{"compound": "In₅Mg₂", "space_group": "I4/mmm", "method": "r²SCAN", "reflectivity for light of wavelength 450 nm [%]": 78, "reflectivity for light of wavelength 550 nm [%]": 75, "reflectivity for light of wavelength 633 nm [%]": 74, "reflectivity for light of wavelength 650 nm [%]": 74}
{"compound": "AgAs₄La₂Pd₃", "space_group": "P4̄m2", "method": "r²SCAN", "reflectivity for light of wavelength 450 nm [%]": 47, "reflectivity for light of wavelength 550 nm [%]": 46, "reflectivity for light of wavelength 633 nm [%]": 44, "reflectivity for light of wavelength 650 nm [%]": 43}
{"compound": "AuCu₂Pt₈", "space_group": "C2/m", "method": "r²SCAN", "reflectivity for light of wavelength 450 nm [%]": 68, "reflectivity for light of wavelength 550 nm [%]": 72, "reflectivity for light of wavelength 633 nm [%]": 74, "reflectivity for light of wavelength 650 nm [%]": 75}
{"compound": "ZrSi2", "space_group": "Cmmm", "method": "r²SCAN", "reflectivity for light of wavelength 450 nm [%]": 52, "reflectivity for light of wavelength 550 nm [%]": 52, "reflectivity for light of wavelength 633 nm [%]": 55, "reflectivity for light of wavelength 650 nm [%]": 56}
{"compound": "Ru₅Sc₂Si₂Ta", "space_group": "P4/mbm", "method": "r²SCAN", "reflectivity for light of wavelength 450 nm [%]": 52, "reflectivity for light of wavelength 550 nm [%]": 51, "reflectivity for light of wavelength 633 nm [%]": 48, "reflectivity for light of wavelength 650 nm [%]": 47}
{"compound": "CaFeRuSi₂", "space_group": "I4̄m2", "method": "r²SCAN", "reflectivity for light of wavelength 450 nm [%]": 45, "reflectivity for light of wavelength 550 nm [%]": 46, "reflectivity for light of wavelength 633 nm [%]": 49, "reflectivity for light of wavelength 650 nm [%]": 49}
{"compound": "BaPt2GaSn", "space_group": "P4/nmm", "method": "r²SCAN", "reflectivity for light of wavelength 450 nm [%]": 42, "reflectivity for light of wavelength 550 nm [%]": 57, "reflectivity for light of wavelength 633 nm [%]": 63, "reflectivity for light of wavelength 650 nm [%]": 64}
{"compound": "FeIr₄V₅", "space_group": "P4/mmm", "method": "r²SCAN", "reflectivity for light of wavelength 450 nm [%]": 61, "reflectivity for light of wavelength 550 nm [%]": 58, "reflectivity for light of wavelength 633 nm [%]": 58, "reflectivity for light of wavelength 650 nm [%]": 58}
{"compound": "Cu5Zn", "space_group": "Cmmm", "method": "r²SCAN", "reflectivity for light of wavelength 450 nm [%]": 57, "reflectivity for light of wavelength 550 nm [%]": 69, "reflectivity for light of wavelength 633 nm [%]": 86, "reflectivity for light of wavelength 650 nm [%]": 89}
{"compound": "B₂TaW", "space_group": "Amm2", "method": "r²SCAN", "reflectivity for light of wavelength 450 nm [%]": 47, "reflectivity for light of wavelength 550 nm [%]": 53, "reflectivity for light of wavelength 633 nm [%]": 56, "reflectivity for light of wavelength 650 nm [%]": 58}
{"compound": "AuPd₂W", "space_group": "R3̄m", "method": "r²SCAN", "reflectivity for light of wavelength 450 nm [%]": 58, "reflectivity for light of wavelength 550 nm [%]": 58, "reflectivity for light of wavelength 633 nm [%]": 63, "reflectivity for light of wavelength 650 nm [%]": 64}
{"compound": "Cu₄Pd₅W", "space_group": "P4/mmm", "method": "r²SCAN", "reflectivity for light of wavelength 450 nm [%]": 58, "reflectivity for light of wavelength 550 nm [%]": 59, "reflectivity for light of wavelength 633 nm [%]": 62, "reflectivity for light of wavelength 650 nm [%]": 63}